Computed values

rhombohedral IrCo₄Rh₂ (R3m, No. 160) by PBEsol -> magnetic moment 1.04 μ_B/atom
full-Heusler TiRu₂Si, -0.5% uniaxial strain along [110] by LAK -> V/N 13.6 A^3/atom
MgTe (P42/mnm), +1% uniaxial strain along [100], other dimensions held by RS-DDH (remark: doubtful: the k-points may have missed a band edge, or a crossing of bands) -> computed electronic band gap 3.54 eV [experiment: unstrained MgTe (phase not stated): band gap 3.6 eV]
tetragonal MgSnS₂ (P4/nmm, No. 129), on the lattice of MgSnSe2 by PBEsol (remark: doubtful) -> optical absorption threshold at 10 per micron 1.299 eV, imaginary refractive index (589 nm) 0.942
InPbSb (P63mc) by PBEsol -> V/N 30.4 A^3/atom
tetragonal Cd₂GeSiP₄ (I-4, No. 82), on the lattice of Pb2GeSiP4 by LAK -> density of states within about 0.2 eV of the Fermi energy 0.050 states/eV per atom
monoclinic AgOF (C2/m, No. 12) by r²SCAN -> density of states within about 0.2 eV of the Fermi energy 0.728 states/eV per atom
VCoGe2 (P4/nmm), -0.5% biaxial strain in the (001) plane by optB88-vdW -> V/N 14.0 A^3/atom